First-principles data

When rock-salt cerium antimonide is calculated with r2SCAN meta-GGA, the lattice mismatch strain on 4H-SiC(0001) (best symmetry-preserving match) is 16.2 %, the area of the smallest cell lattice-matched to 4H-SiC(0001) to within 2% is 74 Å², the lattice mismatch strain on 4H-SiC(0001) (best simple match that preserves symmetry) is 16.2 % and the misfit strain for the best simple match to 4H-SiC(0001) is 16.2 %. When rhombohedral Ba3Mo2O9 (space group No. 166) is calculated with r2SCAN meta-GGA, the lattice mismatch strain on 4H-SiC(0001) (best symmetry-preserving match) is 7.2 %, the area of the smallest cell lattice-matched to 4H-SiC(0001) to within 2% is 164 Å², the lattice mismatch strain on 4H-SiC(0001) (best simple match that preserves symmetry) is 7.2 % and the misfit strain for the best simple match to 4H-SiC(0001) is 7.2 %. We ran r2SCAN meta-GGA on rhombohedral Sc3AlO6 (space group No. 146) and found that its lattice mismatch strain on 4H-SiC(0001) (best symmetry-preserving match) is 2.6 %, its area of the smallest cell lattice-matched to 4H-SiC(0001) to within 2% is 197 Å², its lattice mismatch strain on 4H-SiC(0001) (best simple match that preserves symmetry) is 2.6 % and its misfit strain for the best simple match to 4H-SiC(0001) is 2.6 %. We ran r2SCAN meta-GGA on trigonal AlSiP (space group No. 156) and found that its lattice mismatch strain on 4H-SiC(0001) (best symmetry-preserving match) is 8.1 %, its area of the smallest cell lattice-matched to 4H-SiC(0001) to within 2% is 156 Å², its lattice mismatch strain on 4H-SiC(0001) (best simple match that preserves symmetry) is 20.4 % and its misfit strain for the best simple match to 4H-SiC(0001) is 20.4 %.